At the LDA level, the Pt_Te× defect in PtSnTe (#29) (24-atom cell) shows an average DOS within approximately ±0.4 eV of the Fermi level of 0.220 states/eV per atom. According to r2SCAN, the Ni_Rh defect (next to 8 Rh and 4 Ru) in Ru₄Rh₅ (#139) (1 in 15) has an average DOS within approximately ±0.4 eV of the Fermi level of 0.981 states/eV per atom. At the r2SCAN level, the Al_Pt× defect in YPtZnAl₂ (#107) (25-atom cell) shows an average DOS within approximately ±0.4 eV of the Fermi level of 0.397 states/eV per atom. At the LDA level, La₂YGaN (#123) shows an average DOS within approximately ±0.4 eV of the Fermi level of 0.504 states/eV per atom.